* mercury phosphide (HgP₂) (#8): r2SCAN formation energy per atom 0.03 eV atom⁻¹
* cesium hexafluorobromate(V) (#166): PBEsol formation energy per atom -1.62 eV atom⁻¹
* MoWIr₂Rh₆Ni₆ (#121): r2SCAN formation energy per atom -0.01 eV atom⁻¹
* Pt₅Cu₆Zn intermetallic (#71): PET-OMat-S (machine-learned potential) formation energy per atom -0.20 eV atom⁻¹
* La₂Pd₂ZnSn intermetallic (#26): PET-MAD-S 1.6 (machine-learned potential) formation energy per atom -0.84 eV atom⁻¹
* pyrite-type CdSe2 (Pa-3): MACE-MPA-0 (machine-learned potential) formation energy per atom -0.36 eV atom⁻¹
* cobalt nickel boride (CoNi₂B) (#1): PET-OMat-S (machine-learned potential) (remark: doubtful: the cells may differ in a second way, such as a distortion that only some of them made, so their differences needn't come from the stated change) formation energy per atom -0.17 eV atom⁻¹
* gallium selenide (Ga₂Se₅) (#12): SCAN+rVV10 formation energy per atom -0.42 eV atom⁻¹
* Ti6WIr5 (Cmmm): PBEsol formation energy per atom -0.75 eV atom⁻¹
* RuCo2Ni (P-6m2): r2SCAN formation energy per atom 0.14 eV atom⁻¹
* HfCuGe2 (P4/nmm): vdW-DF3-opt1 (remark: doubtful: it includes the strain energy of another functional's geometry) formation energy per atom -0.45 eV atom⁻¹
* Y4Ag4Se3STe4 (Pm): MACE-MPA-0 (machine-learned potential) formation energy per atom -1.11 eV atom⁻¹
* Pd6CuAl2 (Fmmm): r²SCAN+D3(BJ) formation energy per atom -0.63 eV atom⁻¹
* Ba₄SrZn₅ intermetallic (#123): HSE06 (remark: doubtful: it includes the strain energy of another functional's geometry) formation energy per atom -0.14 eV atom⁻¹
* zinc bismuth fluoride (ZnBi₂F₁₂) (#2), ultrathin sheet, 1 layer: rVV10 formation energy per atom -1.97 eV atom⁻¹
* Ti3Ni3GeSi2 (P-62m): PBEsol formation energy per atom -0.82 eV atom⁻¹